DFT results

LaSi2TaO8 (#119), (100) surface, 3.4 Å film | DFT-PBEsol | calculated band gap 1.78 eV